We ran r2SCAN on orthorhombic AlCuTeS (I2₁2₁2₁) and found that its frequency of the strongest Raman-active phonon is 261 1/cm, its percent area of the most intense Raman band is 53, its Raman efficiency dS/dΩ of the most intense line is 3000 ×10⁻⁹ per cm per sr, its Raman efficiency summed over all modes is 5700 ×10⁻⁹ per cm per sr and its average electronic contribution to the dielectric constant is 7.40. We ran r2SCAN+rVV10 and r2SCAN on orthorhombic dirubidium pentasulfide (Rb₂S₅) (P2₁2₁2₁) and found that its frequency of the strongest Raman-active phonon is 414 1/cm, its percent area of the most intense Raman band is 31, its Raman efficiency dS/dΩ of the most intense line is 1600 ×10⁻⁹ per cm per sr, its Raman efficiency summed over all modes is 5100 ×10⁻⁹ per cm per sr and its average electronic contribution to the dielectric constant is 3.94. When Se2O2F2 (C2) is calculated with r2SCAN+rVV10 and r2SCAN, the frequency of the strongest Raman-active phonon is 250 1/cm, the percent area of the most intense Raman band is 26, the Raman efficiency dS/dΩ of the most intense line is 1900 ×10⁻⁹ per cm per sr, the Raman efficiency summed over all modes is 7200 ×10⁻⁹ per cm per sr and the average electronic contribution to the dielectric constant is 4.05. When scheelite-type BaWO4 (I41/a) is calculated with r2SCAN, the frequency of the strongest Raman-active phonon is 938 1/cm, the percent area of the most intense Raman band is 34, the Raman efficiency dS/dΩ of the most intense line is 200 ×10⁻⁹ per cm per sr, the Raman efficiency summed over all modes is 570 ×10⁻⁹ per cm per sr and the average electronic contribution to the dielectric constant is 3.27. When monoclinic SnAg₂BaSe₂S₂ (C2) is calculated with r2SCAN+rVV10 and r2SCAN, the frequency of the strongest Raman-active phonon is 220 1/cm, the percent area of the most intense Raman band is 27, the Raman efficiency dS/dΩ of the most intense line is 3600 ×10⁻⁹ per cm per sr, the Raman efficiency summed over all modes is 13000 ×10⁻⁹ per cm per sr and the average electronic contribution to the dielectric constant is 6.66. We ran r2SCAN on orthorhombic NaLaC₂O₆ (Pmc2₁) and found that its frequency of the strongest Raman-active phonon is 251 1/cm, its percent area of the most intense Raman band is 9, its Raman efficiency dS/dΩ of the most intense line is 21 ×10⁻⁹ per cm per sr, its Raman efficiency summed over all modes is 220 ×10⁻⁹ per cm per sr and its average electronic contribution to the dielectric constant is 2.91. When YNbRh2Bi2 (Pmn21) is calculated with r2SCAN, the frequency of the strongest Raman-active phonon is 228 1/cm, the percent area of the most intense Raman band is 18, the Raman efficiency dS/dΩ of the most intense line is 4200 ×10⁻⁹ per cm per sr, the Raman efficiency summed over all modes is 23000 ×10⁻⁹ per cm per sr and the average electronic contribution to the dielectric constant is 19.26. When BeGeN2 (I-42d) is calculated with r2SCAN, the frequency of the strongest Raman-active phonon is 670 1/cm, the percent area of the most intense Raman band is 76, the Raman efficiency dS/dΩ of the most intense line is 510 ×10⁻⁹ per cm per sr, the Raman efficiency summed over all modes is 680 ×10⁻⁹ per cm per sr and the average electronic contribution to the dielectric constant is 4.93.